Crystal, Case, Theory, Average length of the stretching bonds [Å]
hydroxylated (101) face of α-cristobalite SiO2 with 4.9 OH nm⁻² present as single silanols, "band of the Si-O stretch of O bonded to Hf and Si (mixed with the Hf-O stretch of O bonded to Hf and Si; one mode per cell) at the reacting site before the step O-HfI3* + NH3 → O-HfI2(NH2)* + HI (earlier: HfI4 binds at O-H and loses I as HI), simulation cell of 1.6 nm²", PBEsol, 1.632